- Sc2AuGe2 in P4/mbm: r²SCAN bulk modulus B 107 GPa